Simulation summary

| compound | case | theory | remark | precursor-state adsorption energy before reaction (negative = bound) [eV] |
|---|---|---|---|---|
| clean Si(001)-2×1, with one As atom in the nearest like top site that isn't bonded to the site | reaction PH3(g) → PH2* + H* (dissociative adsorption) at the two atoms of one dimer (bare Si and bare Si), 2.36 nm² cell | r²SCAN+rVV10 | not checked against measurements; the adsorbed state is at another site | -1.32 |